First-principles data

Calculations on interstitial Zn in rhombohedral Sb2Te3 with r2SCAN+rVV10 yield a nearest-neighbour Zn–Te distance, charge state +2 of 2.56 Å.